Compound	Space group	Theory	Result
Ba3Lu4O9	R3	r2SCAN	mean phonon frequency ⟨ω⟩ for Ba atoms 96 cm⁻¹; mean phonon frequency ⟨ω⟩ for Lu atoms 145 cm⁻¹; mean phonon frequency ⟨ω⟩ for O atoms 360 cm⁻¹
BiScF6	No. 148	r2SCAN	mean phonon frequency ⟨ω⟩ for Bi atoms 103 cm⁻¹; mean phonon frequency ⟨ω⟩ for Sc atoms 308 cm⁻¹; mean phonon frequency ⟨ω⟩ for F atoms 234 cm⁻¹
HgZn3S4	Pmn21	r2SCAN	mean phonon frequency ⟨ω⟩ for Hg atoms 61 cm⁻¹; mean phonon frequency ⟨ω⟩ for Zn atoms 147 cm⁻¹; mean phonon frequency ⟨ω⟩ for S atoms 266 cm⁻¹
SrCrTeO6	No. 163	r2SCAN	mean phonon frequency ⟨ω⟩ for Sr atoms 124 cm⁻¹; mean phonon frequency ⟨ω⟩ for Cr atoms 338 cm⁻¹; mean phonon frequency ⟨ω⟩ for Te atoms 245 cm⁻¹; mean phonon frequency ⟨ω⟩ for O atoms 459 cm⁻¹
modified pyrochlore RbFe2F6	-	r2SCAN+U	mean phonon frequency ⟨ω⟩ for Rb atoms 63 cm⁻¹; mean phonon frequency ⟨ω⟩ for Fe atoms 245 cm⁻¹; mean phonon frequency ⟨ω⟩ for F atoms 277 cm⁻¹
potarite (PdHg)	No. 123	r2SCAN	mean phonon frequency ⟨ω⟩ for Pd atoms 106 cm⁻¹; mean phonon frequency ⟨ω⟩ for Hg atoms 87 cm⁻¹
Ba3Cu2Sc2O5S2	No. 139	r2SCAN	mean phonon frequency ⟨ω⟩ for Ba atoms 104 cm⁻¹; mean phonon frequency ⟨ω⟩ for Cu atoms 80 cm⁻¹; mean phonon frequency ⟨ω⟩ for Sc atoms 302 cm⁻¹; mean phonon frequency ⟨ω⟩ for O atoms 359 cm⁻¹; mean phonon frequency ⟨ω⟩ for S atoms 206 cm⁻¹
Na4Ga3Ge3O12I sodalite	-	r2SCAN	mean phonon frequency ⟨ω⟩ for Na atoms 190 cm⁻¹; mean phonon frequency ⟨ω⟩ for Ga atoms 255 cm⁻¹; mean phonon frequency ⟨ω⟩ for Ge atoms 304 cm⁻¹; mean phonon frequency ⟨ω⟩ for O atoms 469 cm⁻¹; mean phonon frequency ⟨ω⟩ for I atoms 55 cm⁻¹
Ca2CuZn2As3	No. 194	r2SCAN	mean phonon frequency ⟨ω⟩ for Ca atoms 168 cm⁻¹; mean phonon frequency ⟨ω⟩ for Cu atoms 142 cm⁻¹; mean phonon frequency ⟨ω⟩ for Zn atoms 132 cm⁻¹; mean phonon frequency ⟨ω⟩ for As atoms 158 cm⁻¹
nadorite (PbSbO2Cl)	-	r2SCAN	mean phonon frequency ⟨ω⟩ for Pb atoms 72 cm⁻¹; mean phonon frequency ⟨ω⟩ for Sb atoms 162 cm⁻¹; mean phonon frequency ⟨ω⟩ for O atoms 380 cm⁻¹; mean phonon frequency ⟨ω⟩ for Cl atoms 119 cm⁻¹
AsSeS	No. 4	r2SCAN+rVV10	mean phonon frequency ⟨ω⟩ for As atoms 160 cm⁻¹; mean phonon frequency ⟨ω⟩ for Se atoms 134 cm⁻¹; mean phonon frequency ⟨ω⟩ for S atoms 221 cm⁻¹
CsRb2SiF7	No. 127	r2SCAN	mean phonon frequency ⟨ω⟩ for Cs atoms 64 cm⁻¹; mean phonon frequency ⟨ω⟩ for Rb atoms 83 cm⁻¹; mean phonon frequency ⟨ω⟩ for Si atoms 562 cm⁻¹; mean phonon frequency ⟨ω⟩ for F atoms 311 cm⁻¹
FeIn2AlO6	R3	r2SCAN+U	mean phonon frequency ⟨ω⟩ for Fe atoms 251 cm⁻¹; mean phonon frequency ⟨ω⟩ for In atoms 174 cm⁻¹; mean phonon frequency ⟨ω⟩ for Al atoms 389 cm⁻¹; mean phonon frequency ⟨ω⟩ for O atoms 454 cm⁻¹
Cd2OS	No. 36	r2SCAN	mean phonon frequency ⟨ω⟩ for Cd atoms 107 cm⁻¹; mean phonon frequency ⟨ω⟩ for O atoms 380 cm⁻¹; mean phonon frequency ⟨ω⟩ for S atoms 218 cm⁻¹
BP	No. 166	r2SCAN	mean phonon frequency ⟨ω⟩ for B atoms 672 cm⁻¹; mean phonon frequency ⟨ω⟩ for P atoms 410 cm⁻¹
CrP2Se6	R3	r2SCAN+rVV10	mean phonon frequency ⟨ω⟩ for Cr atoms 204 cm⁻¹; mean phonon frequency ⟨ω⟩ for P atoms 355 cm⁻¹; mean phonon frequency ⟨ω⟩ for Se atoms 131 cm⁻¹